Cr2CAs in #166
functional: r2SCAN
average QTAIM atomic volume of Cr: 9.1 Å3
average QTAIM atomic volume of C: 10.9 Å3
average QTAIM atomic volume of As: 19.2 Å3

Ca3Ag4Al7 in C2/m
functional: r2SCAN
average QTAIM atomic volume of Ca: 14.0 Å3
average QTAIM atomic volume of Ag: 29.5 Å3
average QTAIM atomic volume of Al: 17.1 Å3

IrGaAl in #62
functional: r2SCAN
average QTAIM atomic volume of Ir: 25.6 Å3
average QTAIM atomic volume of Ga: 12.6 Å3
average QTAIM atomic volume of Al: 6.2 Å3

C11H9N5OS in #2
functional: r2SCAN+rVV10
average QTAIM atomic volume of C: 9.6 Å3
average QTAIM atomic volume of H: 5.7 Å3
average QTAIM atomic volume of O: 14.2 Å3
average QTAIM atomic volume of N: 13.7 Å3
average QTAIM atomic volume of S: 33.2 Å3

K2ReCl4F2 in I4/mmm
functional: r2SCAN+rVV10
average QTAIM atomic volume of K: 20.7 Å3
average QTAIM atomic volume of Re: 12.6 Å3
average QTAIM atomic volume of Cl: 29.0 Å3
average QTAIM atomic volume of F: 17.0 Å3

MgHfF6 in #148
functional: r2SCAN
average QTAIM atomic volume of Mg: 4.5 Å3
average QTAIM atomic volume of Hf: 9.7 Å3
average QTAIM atomic volume of F: 16.4 Å3

Ca3Ni2Ge4 in #12
functional: r2SCAN
average QTAIM atomic volume of Ca: 13.8 Å3
average QTAIM atomic volume of Ni: 16.7 Å3
average QTAIM atomic volume of Ge: 25.5 Å3

Ba2Ca6Rh in #225
functional: r2SCAN
average QTAIM atomic volume of Ba: 44.6 Å3
average QTAIM atomic volume of Ca: 38.5 Å3
average QTAIM atomic volume of Rh: 68.2 Å3

LaFeIn2 in Cmcm
functional: r2SCAN
average QTAIM atomic volume of La: 24.4 Å3
average QTAIM atomic volume of Fe: 18.6 Å3
average QTAIM atomic volume of In: 26.5 Å3

HfIrGa in #62
functional: r2SCAN
average QTAIM atomic volume of Hf: 13.4 Å3
average QTAIM atomic volume of Ir: 23.9 Å3
average QTAIM atomic volume of Ga: 13.5 Å3

C7H7Br in #4
functional: r2SCAN+rVV10
average QTAIM atomic volume of C: 10.7 Å3
average QTAIM atomic volume of H: 6.4 Å3
average QTAIM atomic volume of Br: 36.0 Å3

CuTa2S6 in #12
functional: r2SCAN+rVV10
average QTAIM atomic volume of Cu: 12.6 Å3
average QTAIM atomic volume of Ta: 11.8 Å3
average QTAIM atomic volume of S: 23.1 Å3

ZnIn2Ga8 in P4/mmm
functional: r2SCAN
average QTAIM atomic volume of Zn: 15.9 Å3
average QTAIM atomic volume of In: 23.6 Å3
average QTAIM atomic volume of Ga: 19.5 Å3

NbFeGa in #74
functional: r2SCAN
average QTAIM atomic volume of Nb: 15.8 Å3
average QTAIM atomic volume of Fe: 13.1 Å3
average QTAIM atomic volume of Ga: 14.3 Å3

Ba6SbAs2P in P21/c
functional: r2SCAN+rVV10
average QTAIM atomic volume of Ba: 34.0 Å3
average QTAIM atomic volume of Sb: 63.0 Å3
average QTAIM atomic volume of As: 55.0 Å3
average QTAIM atomic volume of P: 46.0 Å3

Mg2ZrIn5 in I4/mmm
functional: r2SCAN
average QTAIM atomic volume of Mg: 9.2 Å3
average QTAIM atomic volume of Zr: 18.4 Å3
average QTAIM atomic volume of In: 29.6 Å3

CdIr2S4 in #227
functional: r2SCAN
average QTAIM atomic volume of Cd: 21.2 Å3
average QTAIM atomic volume of Ir: 16.1 Å3
average QTAIM atomic volume of S: 20.1 Å3

LiAcNH in #129
functional: r2SCAN
average QTAIM atomic volume of Li: 3.4 Å3
average QTAIM atomic volume of Ac: 23.6 Å3
average QTAIM atomic volume of N: 17.7 Å3
average QTAIM atomic volume of H: 12.9 Å3

Ba2SrNpO6 in #14
functional: r2SCAN+U
average QTAIM atomic volume of Ba: 24.5 Å3
average QTAIM atomic volume of Sr: 16.2 Å3
average QTAIM atomic volume of Np: 13.8 Å3
average QTAIM atomic volume of O: 15.5 Å3

K5H3F2 in #12
functional: r2SCAN
average QTAIM atomic volume of K: 22.1 Å3
average QTAIM atomic volume of H: 19.5 Å3
average QTAIM atomic volume of F: 19.1 Å3

C10H8Hg2N6S4 in C2/c
functional: r2SCAN+rVV10
average QTAIM atomic volume of Hg: 22.9 Å3
average QTAIM atomic volume of C: 9.9 Å3
average QTAIM atomic volume of N: 18.1 Å3
average QTAIM atomic volume of H: 6.2 Å3
average QTAIM atomic volume of S: 25.9 Å3

HfZr2C2 in #71
functional: r2SCAN
average QTAIM atomic volume of Hf: 17.5 Å3
average QTAIM atomic volume of Zr: 14.8 Å3
average QTAIM atomic volume of C: 15.0 Å3

Y2Pd3P in Fmmm
functional: r2SCAN
average QTAIM atomic volume of Y: 15.1 Å3
average QTAIM atomic volume of Pd: 22.4 Å3
average QTAIM atomic volume of P: 20.5 Å3

LaMnInSe3 in #11
functional: r2SCAN+rVV10
average QTAIM atomic volume of La: 22.0 Å3
average QTAIM atomic volume of Mn: 14.0 Å3
average QTAIM atomic volume of In: 31.0 Å3
average QTAIM atomic volume of Se: 32.7 Å3

MgCu6Al8 in #148
functional: r2SCAN
average QTAIM atomic volume of Mg: 5.6 Å3
average QTAIM atomic volume of Cu: 22.7 Å3
average QTAIM atomic volume of Al: 10.0 Å3

TiVMnFe in F-43m
functional: r2SCAN
average QTAIM atomic volume of Ti: 10.1 Å3
average QTAIM atomic volume of V: 11.7 Å3
average QTAIM atomic volume of Mn: 15.7 Å3
average QTAIM atomic volume of Fe: 15.9 Å3

C15H13N5O in P-1
functional: r2SCAN+rVV10
average QTAIM atomic volume of C: 10.6 Å3
average QTAIM atomic volume of H: 5.7 Å3
average QTAIM atomic volume of O: 17.7 Å3
average QTAIM atomic volume of N: 13.0 Å3

Sc3Ru3GeP2 in #189
functional: r2SCAN
average QTAIM atomic volume of Sc: 10.0 Å3
average QTAIM atomic volume of Ru: 18.5 Å3
average QTAIM atomic volume of Ge: 14.0 Å3
average QTAIM atomic volume of P: 19.4 Å3

RbCaMnCl5 in #15
functional: r2SCAN+U+rVV10
average QTAIM atomic volume of Rb: 28.8 Å3
average QTAIM atomic volume of Ca: 13.1 Å3
average QTAIM atomic volume of Mn: 14.3 Å3
average QTAIM atomic volume of Cl: 36.2 Å3

RbCeSn2Br8 in #2
functional: r2SCAN+U
average QTAIM atomic volume of Rb: 29.2 Å3
average QTAIM atomic volume of Ce: 21.5 Å3
average QTAIM atomic volume of Sn: 27.1 Å3
average QTAIM atomic volume of Br: 42.2 Å3

Y4GeSiS2 in I-4m2
functional: r2SCAN
average QTAIM atomic volume of Y: 15.7 Å3
average QTAIM atomic volume of Ge: 33.6 Å3
average QTAIM atomic volume of Si: 33.6 Å3
average QTAIM atomic volume of S: 28.4 Å3

La4P2Te in #166
functional: r2SCAN+rVV10
average QTAIM atomic volume of La: 29.3 Å3
average QTAIM atomic volume of P: 32.7 Å3
average QTAIM atomic volume of Te: 41.0 Å3